Simulation summary

Compound & Symmetry & System & Functional & DOS near E$_F$ (about ±0.2 eV) [states/eV per atom] & Strain energy E$_s$ [meV/atom] & Mean in-plane stress σ$_∥$ (positive = tensile) [GPa] \\
\hline
HfZr$_5$GaSb$_2$ & Amm2, #38 & -3% biaxial strain in the (001) plane & DFT-PBEsol & 0.340 & 26.66 & -6.852 \\